Calculated properties

Within DFT (r2SCAN), tetragonal La2ScRh3As4 (P-4m2, No. 115) is found to have an average partial charge on lanthanum by Bader partitioning of 1.59 e, an average partial charge on scandium by Bader partitioning of 1.54 e, an average partial charge on rhodium by Bader partitioning of -0.65 e and an average partial charge on arsenic by Bader partitioning of -0.69 e.